Calculated properties

* the aqueous oxidation of the Si-H bond of Si(BH3⁻)(SiH3)(OH)-H (a cluster model of silicon with boron) by H2O2, 3 further explicit waters, etchant at 1 mol/L, one-step oxidation: PBE0-D3(BJ)/SMD//B3LYP-D4 (remark: this method missed its lab check; the change with temperature is unreliable; B3LYP-D4 and ωB97M-V disagree, so the saddle may be misplaced) decadic logarithm of the Eyring–Polanyi rate per bond in s⁻¹ at 80 °C with etchant at 1 mol dm⁻³ -5.1
* Si-Cl cleavage by OH⁻(aq) in SiCl(OH)2-Cl, extra explicit H2O: 3, etchant: 1 mol/L, pathway: direct, no adduct: r2SCAN-D4/SMD//B3LYP-D4 (remark: this method missed its lab check; the change with temperature is unreliable) decadic logarithm of the Eyring–Polanyi rate per bond in s⁻¹ at 80 °C with etchant at 1 mol dm⁻³ 5.0
* hydrolysis of the Si–N bond in the silicon nitride cluster model Si(NH2)2F-NH2 by water in aqueous solution, 3 additional explicit water molecules, pure water, associative mechanism: r2SCAN-D4/SMD//B3LYP-D4 (remark: this method missed its lab check; the change with temperature is unreliable; ωB97M-V's Si-N barriers are far below those from measured etch rates) per-bond log10 TST rate (rate in s⁻¹) in water alone at T = 80 °C 5.0, per-bond log10 TST rate (rate in s⁻¹) in water alone at T = 160 °C 4.5
* acid hydrolysis of the Si–N bond in the silicon nitride cluster model Si(OH)3-NH2 by H3O⁺ in aqueous solution, associative attack at 1 molar etchant, with 6 more water molecules included explicitly: PBE0-D3(BJ)/SMD//B3LYP-D4 (remark: this method missed its lab check; the change with temperature is unreliable; ωB97M-V's Si-N barriers are far below those from measured etch rates) decadic logarithm of the Eyring–Polanyi rate per bond in s⁻¹ at 80 °C with etchant at 1 mol dm⁻³ 8.4, decadic logarithm of the Eyring–Polanyi rate per bond in s⁻¹ at 160 °C with etchant at 1 mol dm⁻³ 8.4
* HF-mediated Ge–Si bond scission in the SiGe model cluster GeF3-SiH3 in water, associative attack at 1 molar etchant, with 3 more water molecules included explicitly: LC-ωPBE-D3(BJ)/SMD//B3LYP-D4 (remark: this method missed its lab check; the change with temperature is unreliable; ωB97M-V's barriers for Ge and SiGe are far above those from measured etch rates) decadic logarithm of the Eyring–Polanyi rate per bond in s⁻¹ at 80 °C with etchant at 1 mol dm⁻³ -15.9
* breaking of the silicon-silicon bond in SiH2(OH)-SiH2OH (a molecular model of silicon) by liquid water, 3 additional explicit water molecules, pure water, associative mechanism: ωB97M-V/C-PCM//B3LYP-D4 (remark: this method missed its lab check; the change with temperature is unreliable) per-bond log10 TST rate (rate in s⁻¹) in water alone at T = 80 °C -4.7, per-bond log10 TST rate (rate in s⁻¹) in water alone at T = 160 °C -3.0
* neutral Si–N bond hydrolysis in Si(NH2)3–NHSi(CH3)3 (SiCN cluster model) in water, 3 additional explicit water molecules, pure water, associative mechanism: r2SCAN-D4/SMD//B3LYP-D4 (remark: this method missed its lab check; the change with temperature is unreliable; ωB97M-V's Si-N barriers are far below those from measured etch rates) per-bond log10 TST rate (rate in s⁻¹) in water alone at T = 80 °C 1.6, per-bond log10 TST rate (rate in s⁻¹) in water alone at T = 160 °C 2.0
* HF-mediated Si–O bond scission in the SiO2 model cluster Si(OH)F2-OSi(OH)3 in water, associative attack at 1 molar etchant, with 3 more water molecules included explicitly: LC-ωPBE-D3(BJ)/SMD//B3LYP-D4 (remark: this method missed its lab check; the change with temperature is unreliable) decadic logarithm of the Eyring–Polanyi rate per bond in s⁻¹ at 80 °C with etchant at 1 mol dm⁻³ 6.0
* reaction Si(OH)3-OSiH3 + HF + HCl (aq, Si-O cleavage, SiO2 cluster model), reactants plus 3 explicit H2O, preformed etchant complex conc. 1 M, associative mechanism: LC-ωPBE-D3(BJ)/SMD//B3LYP-D4 (remark: this method missed its lab check; the change with temperature is unreliable) lg(k/s⁻¹) per bond from Eyring theory at 80 °C and c(preassociated etchant) = 1 mol/L 2.0
* wet chemical oxidation of the Si-Si bond in silicon (cluster model SiH(OH)2-SiH3) by aqueous HO2⁻, with 3 extra water molecules treated explicitly, 1 mol L⁻¹ etchant, oxidation via a multistep mechanism: PBE0-D3(BJ)/SMD//B3LYP-D4 (remark: this method missed its lab check; the change with temperature is unreliable) decadic logarithm of the Eyring–Polanyi rate per bond in s⁻¹ at 80 °C with etchant at 1 mol dm⁻³ 7.4
* Zr-N bond-breaking reaction in wet etching of an oxidized zirconium nitride surface (modeled as the cluster Zr(OH)3-NHZr(OH)3) by aqueous OH⁻, hydrolysis reaction, 3 additional explicit waters, etchant concentration 1 mol/L: ωB97M-V/C-PCM//B3LYP-D4 (remark: this method missed its lab check; the change with temperature is unreliable; rough, as its top isn't a saddle; the metal has fewer neighbors than in many solids, so may react far more easily than its film; the metal may hold too few waters; ωB97M-V's barriers on metals are below measured ones; forms with a further bridge, which can be much lower, were left out) decadic logarithm of the Eyring–Polanyi rate per bond in s⁻¹ at 80 °C with etchant at 1 mol dm⁻³ 6.1
* the aqueous cleavage of the Si-O bond of Si(OH)3-OH by HCl, 3 further explicit waters, etchant at 1 mol/L, its parts already together, associative path: PBE0-D3(BJ)/SMD//B3LYP-D4 (remark: this method missed its lab check; the change with temperature is unreliable) lg(k/s⁻¹) per bond from Eyring theory at 80 °C and c(preassociated etchant) = 1 mol/L -0.1
* the aqueous cleavage of the Si-Si bond of Si(SiH3)(OH)2-SiH3 (a cluster model of silicon) by F⁻, 3 further explicit waters, etchant at 1 mol/L, associative path: LC-ωPBE-D3(BJ)/SMD//B3LYP-D4 (remark: this method missed its lab check; the change with temperature is unreliable) decadic logarithm of the Eyring–Polanyi rate per bond in s⁻¹ at 80 °C with etchant at 1 mol dm⁻³ 1.3
* the aqueous cleavage of the W-O bond of WO2(OH)-OWO2OH (a cluster model of WO3) by HF, 3 further explicit waters, etchant at 1 mol/L, a path on which the metal first binds the new group: ωB97M-V/C-PCM//B3LYP-D4 (remark: this method missed its lab check; the change with temperature is unreliable; the metal has fewer neighbors than in many solids, so may react far more easily than its film; the metal may hold too few waters; ωB97M-V's barriers on metals are below measured ones; forms with a further bridge, which can be much lower, were left out) decadic logarithm of the Eyring–Polanyi rate per bond in s⁻¹ at 80 °C with etchant at 1 mol dm⁻³ 4.0
* the aqueous oxidation of the Si-Si bond of SiH3-SiH3 (a cluster model of silicon) by H2O2 with HCl, 3 further explicit waters, etchant at 1 mol/L, its parts already together, one-step oxidation: DLPNO-CCSD(T)/CBS//B3LYP-D4 plus ωB97M-V/SMD solvation (remark: this method missed its lab check; the change with temperature is unreliable) lg(k/s⁻¹) per bond from Eyring theory at 80 °C and c(preassociated etchant) = 1 mol/L -8.3
* attack of an F⁻ ion on Ge(GeH3)3–H (a cluster mimicking germanium) with Ge–H bond cleavage under aqueous conditions, extra explicit H2O: 3, etchant: 1 mol/L, pathway: direct, no adduct: r2SCAN-D4/SMD//B3LYP-D4 (remark: this method missed its lab check; the change with temperature is unreliable; ωB97M-V's barriers for Ge and SiGe are far above those from measured etch rates) decadic logarithm of the Eyring–Polanyi rate per bond in s⁻¹ at 80 °C with etchant at 1 mol dm⁻³ -12.0